Calculated properties

[the study of a defect (r2SCAN, against HSE06's band edges)] tetragonal AgCuHgSe₄Si [I-4], Rh_{Si} center: defect's formation energy in mid-gap, under the growth that favours it = 1.63 eV
[DFT (r2SCAN)] Zr7N8 [P-1], interstitial Cl: binding energy of one added Cl atom = -2.75 eV, volume that one added Cl atom takes up = 13.7 Å³, change of the cell's net moment with one Cl atom added = 0.00 μB
[r2SCAN+rVV10] monoclinic BrCY [C2/m]: shear modulus = 18 GPa, Young's modulus = 47 GPa
[DFT (r2SCAN)] BaMg2Bi2 [P-3m1]: formation energy = -0.8 eV per atom
[hybrid DFT (HSE06)] wurtsalt N₂ZnZr: calculated least direct gap = 3.96 eV, density = 6.26 g/cm³
[DFT (r2SCAN)] triclinic Cd₁₆N₃₂Si₁₅Tc [P1] (remark: the magnetic order is undecided): largest atomic moment = 0.50 μB, magnetisation = 0.02 T, lead of parallel spins over the best other order = 0.0 meV per magnetic atom
[DFT (r2SCAN)] orthorhombic Bi₂SnSr₂ [Immm], (121) face: surface energy = 0.4 J/m²
[DFT (r2SCAN)] La2SnSb [R-3m]: density = 6.07 g/cm³, energy above competing phases = 128 meV/atom, cohesive energy = 4.52 eV/atom, states at Fermi level = 0.72 per eV per atom